DFT results

- MnAl (Pm-3m, no. 221): HISS (remark: doubtful) net spin moment of the cell 59.17 μB